Simulation summary

HSE06 predicts that Ni$_{7}$GeSb$_{2}$P$_{2}$ [I4/mmm, no. 139] has a density of states within about 0.4 eV of the Fermi level of 0.304 states/eV per atom.
PBEsol predicts that CoIn$_{8}$ [P31m, no. 157] has a density of states within about 0.4 eV of the Fermi level of 0.495 states/eV per atom.
BEEF-vdW predicts that Bi substituting for Ag in phi-AgIn2 [I4/mcm] (1 in 8) has a density of states within about 0.4 eV of the Fermi level of 0.437 states/eV per atom.
r2SCAN gives Fe6CoGe [R-3m] a density of states within about 0.4 eV of the Fermi level of 0.495 states/eV per atom, a spin polarisation near the Fermi level of -31.88 % and a largest spin moment on one atom of 2.947 μB.
r²SCAN+D4+SOC predicts that a P-on-S substitution (PS) in In$_{5}$Te$_{2}$Se$_{2}$S [R3m, no. 160] (1 in 4) has a density of states within about 0.4 eV of the Fermi level of 0.378 states/eV per atom.
optB88-vdW gives BaAl$_{2}$Sn$_{2}$ [P4/nmm, no. 129] a density of states within about 0.4 eV of the Fermi level of 0.358 states/eV per atom.
HSE06 gives Ca3Au8Sn3 [P-1] a density of states within about 0.4 eV of the Fermi level of 0.320 states/eV per atom.
r2SCAN predicts that Ta substituting for Zr in Zr2PdAl3 [R-3m] (1 in 8) has a density of states within about 0.4 eV of the Fermi level of 0.779 states/eV per atom.
PBEsol predicts that a neutral C vacancy in V4C2Si [Cmcm] (42-atom cell) has a density of states within about 0.4 eV of the Fermi level of 0.619 states/eV per atom.
r²SCAN-L predicts that a Si-on-As substitution (SiAs) in SrPd$_{2}$SnAs [Cmme, no. 67] (1 in 6) has a density of states within about 0.4 eV of the Fermi level of 0.487 states/eV per atom.
HSE06 gives a neutral Ge monovacancy (VGe) (10-fold site) in Ti$_{5}$Ge$_{3}$ [Fmmm, no. 69] (32-atom cell) a density of states within about 0.4 eV of the Fermi level of 0.769 states/eV per atom.
LDA predicts that Cu$_{3}$SbSe$_{4}$ [I-42m, no. 121] has a density of states within about 0.4 eV of the Fermi level of 0.375 states/eV per atom.